Within r²SCAN+rVV10, GaGeTe₃ (#36) is found to have a reflectance (450 nm) of 46 %, a reflectance (550 nm) of 37 %, a reflectance (633 nm) of 37 % and a reflectance (650 nm) of 37 %.

In₃Rh₂RuMg₃ (#189) was studied in r2SCAN meta-GGA, where its reflectance (450 nm) equals 53 %, its reflectance (550 nm) equals 53 %, its reflectance (633 nm) equals 56 % and its reflectance (650 nm) equals 57 %.

BiY₆Se₃S₂ (#12) was studied in r2SCAN meta-GGA, where its reflectance (450 nm) equals 23 %, its reflectance (550 nm) equals 27 %, its reflectance (633 nm) equals 47 % and its reflectance (650 nm) equals 51 %.

Pd₃Ca₂Sb (#166) was studied in r2SCAN meta-GGA, where its reflectance (450 nm) equals 51 %, its reflectance (550 nm) equals 58 %, its reflectance (633 nm) equals 57 % and its reflectance (650 nm) equals 57 %.

Ba2Sr2Ga3 (C2/m) was studied in r2SCAN meta-GGA, where its reflectance (450 nm) equals 49 %, its reflectance (550 nm) equals 53 %, its reflectance (633 nm) equals 56 % and its reflectance (650 nm) equals 57 %.

Within r2SCAN meta-GGA, Ga₂Cu₅Sr (#71) is found to have a reflectance (450 nm) of 58 %, a reflectance (550 nm) of 75 %, a reflectance (633 nm) of 83 % and a reflectance (650 nm) of 83 %.

Within r2SCAN meta-GGA, ZnAgSrBa (#216) is found to have a reflectance (450 nm) of 50 %, a reflectance (550 nm) of 41 %, a reflectance (633 nm) of 45 % and a reflectance (650 nm) of 48 %.

Y₆CaSe₈ (#225) was studied in r²SCAN+rVV10, where its reflectance (450 nm) equals 11 %, its reflectance (550 nm) equals 5 %, its reflectance (633 nm) equals 17 % and its reflectance (650 nm) equals 24 %.